compound, symmetry, case, theory, remark, result
Al in place of one W atom in the top plane of the W(110) surface, -, -, r2SCAN+rVV10 on rescaled rev-vdW-DF2 geometries, the same calculation in rev-vdW-DF2 missed its lab check on pure metals, substitution energy of Al for W relative to bulk Al and bulk W -1.10 eV; energy of the impurity at this site relative to the same kind of site 4.4 Å deep (negative means more stable here) -1.16 eV
amorphous InZnO_x (In/Zn = 5/1), -, "In atom (bonded to 6 O; 2.49 Å from the defect) at interstitial H (charge -1; as a hydroxyl; nearest metals Zn at 2.1 Å, In at 2.5 Å, In at 2.5 Å, In at 2.6 Å and In at 3.2 Å)", r²SCAN, "such values missed their lab check, which had only other elements; a learned potential made the glass; it may ionize in a larger cell; metals trap two of the electrons, and in HSE06 such forms are almost never as stable as charge +1", ¹¹⁵In C_Q 120 MHz; quadrupolar asymmetry 0.21
C2H5* → CH3CH* + H* on N/Ti-terminated TiN(100), -, -, harmonic transition-state theory on r2SCAN+rVV10//rev-vdW-DF2, the same calculation in rev-vdW-DF2 missed its lab check on barriers, log10(k_f/s⁻¹) at 200 °C -9.1; log10(k_f/s⁻¹) at 300 °C -5.4; log10(k_f/s⁻¹) at 400 °C -2.8; log10 of the reverse reaction rate per site in s⁻¹ at unit coverages and 300 °C 7.1
amorphous indium gallium zinc oxide with an atomic ratio of In:Ga:Zn = 3:1:2, -, hydroxyl's O at interstitial H (charge +1), LAK with a full core hole on r2SCAN geometries, such values missed their lab check; a learned potential made the glass; some sites include a lasting rearrangement of the glass, "center of gravity of the O K-edge absorption from 528 to 548 eV (mean of 16 sites, 1 eV broadening, energy scale calibrated to the measured ZnO peak) 539.31 eV; O K-edge absorption centroid (528–548 eV, 1 eV broadening, calibrated to the measured ZnO peak, minimum over 16 sites) 538.56 eV; spectral centre of mass of the O K-edge absorption (528 to 548 eV, 1 eV smearing, calibrated using the measured peak of ZnO, maximum among 16 sites) 539.73 eV; site-to-site variation (1σ) in the O K-edge XAS centroid energy across 16 sites 0.28 eV; O K-edge XANES centroid over 528–548 eV, mean of the 6 sites coordinated to 2 In and 1 Zn, with 1 eV broadening and energies calibrated to the measured ZnO peak 539.35 eV; O K-edge XAS centroid (528–548 eV, 1 eV broadening, calibrated to the measured ZnO peak, averaged over the 3 O sites bonded to 3 In) 539.18 eV"
amorphous indium gallium zinc oxide with an atomic ratio of In:Ga:Zn = 2:1:1, -, "O atom (bonded to 2 In and 1 Zn at 1.89 to 2.14 Å), undefected host, quenched structure no. 1", r2SCAN with semicore states, such values missed their lab check; a learned potential made the glass, NQCC C_Q for ¹⁷O 4.43 MHz
amorphous Si3N4 with 4.3 NH2 and 4.3 NH per nm², -, "reaction N-H* + PH2(tBu) → N-PH2* + isobutane (PH2(tBu) = (tert-butyl)phosphine), 1.16 nm² cell, gas at 10 Pa", transition-state theory on rev-vdW-DF2//r2SCAN+rVV10, this method missed its lab check on sticking probabilities; its edge-sharing tetrahedra may be unusually reactive; one patch of a glass that a learned potential made; the slab has a lower form; with estimated vibrations, "log k (base 10, k in s⁻¹) for the surface reaction from the adsorbed state at 250 °C -13.8"
phosphosilicate glass with one P to eight Si (modelled as Si32P4O74), -, "reaction Si-O + HCl → Si-Cl + H-O of one molecule with one Si-O bond, at one 1.63 Å bond picked as typical, with the attacked Si bonded to 4 O, and the leaving O to 2 Si at an angle of 156° to the bond", transition-state theory on r2SCAN+rVV10, "not checked against measurements; the glass is a bond-switching model; may be several orders of magnitude too high; the highest of 3 saddles; rough, as the saddle's unstable mode wasn't resolved; a higher saddle may lie on the way; no tunnelling or back reaction", "log₁₀ of the elementary-step rate constant in s⁻¹ once the molecule has reached the bond, at 25 °C -27.9; log10(r/s⁻¹) for the per-bond rate r at 25 °C and an equilibrium gas pressure of 1 bar -28.0"
free-standing ML InSe containing one (CO)_Se center, -, -, r2SCAN+rVV10, the same atoms are lower as another defect; not checked against measurements, "formation energy when neutral (from graphite, O2 gas and solid Se) 1.87 eV"
"dried non-crystalline SiO2 with strained, surface-exposed Si and free OH at an areal density of 1.4 nm⁻²", -, "C atom (in C11H13Hf; bonded to 3 H and Hf) of reacted HfCp2Me2 (split into C11H13Hf (on O) and CH3 (on Si)), surface coverage 0.69 nm⁻²", r2SCAN on r2SCAN+rVV10 geometries, "one small patch, and a learned potential made the glass; the surface is metastable, as it has a lower form; other products may be lower", "C Bader charge (ground state) -0.39 e; Bader atomic charge q(C) in the core-hole final state, hole charge counted -1.21 e; adsorbate Bader electron gain in the core-hole state (overstates charge transfer) 0.09"
"V_O in the a-SiO2/Ru(0001) stack (two Ru(0001) electrodes, O excess of 1.1 nm⁻²)", -, "interface #1, 3.8 Å from the electrode's outermost atomic layer, in amorphous SiO2, CN = 2 (Si), 10.5×10¹³/cm²", r²SCAN, one site in one model; not checked against measurements, "defect formation energy for electrons exchanged with the electrode Fermi level, with respect to O2 molecules 5.67 eV; O scavenging energy with the electrode interior taking up this site's O interstitially (negative = energy gain) 6.62 eV; E(O moved to nearer interface) − E(O at this site) 2.47 eV"
"aluminum- and tantalum-codoped HfO2, space group Pbcn (No. 60), cation-site fractions 3.12% Al and 3.12% Ta", -, "zero stress, one Hf30AlTaO64 special quasirandom structure (SQS)", HSE06 on r2SCAN+rVV10 geometries, not checked against measurements, total energy difference with respect to the polar Pca2_1 polymorph -25.0 meV per formula unit
vacuum-separated Hf0.5Zr0.5O2 (001) slab containing 2 cation layers and constructed from the monoclinic structure (space group P21/c), -, "Hf and Zr on alternate atomic planes, top and bottom surfaces each with 2 × (2 F in place of one O) per 27 Å² cell", r2SCAN+rVV10, not checked against measurements, "distance between cation planes 1 and 2, counting from the side with the higher vacuum potential 2.637 angstrom"
monoclinic HfO2, P21/c, "Au on Hf's site, net spin 1 μB at charge +2 and 0 μB at charge +1", HISS, the host itself traps this carrier about as well; this method missed its lab check, transition level ε(2+/+) measured from the VBM 0.75 eV; transition level ε(2+/+) measured down from the CBM 5.82 eV
wurtzite AlN with La on 16.7% of the cation sites, -, "(0001) film at -2% biaxial strain, one quasi-random Al40La8N48 cell", GGA-PBEsol, the same calculation in r2SCAN+rVV10 missed its lab check, kt² 2.6 %
Ni at the Σ5 symmetric tilt grain boundary with [001] tilt axis and (310) GB plane in bcc Mo, -, one segregated atom for every 0.78 nm² of boundary, RPBE, the same calculation in r2SCAN missed its lab check, "ΔE_seg for the most stable segregation site, bulk Mo substitutional reference (negative = attractive) -0.67 eV"
gas-phase dissociation WO2Me → W(O)Me + O, -, -, B2GP-PLYP-D3(BJ)//ωB97X-D3(BJ), not checked against measurements, energy required to break the bond at T = 0 K 7.65 eV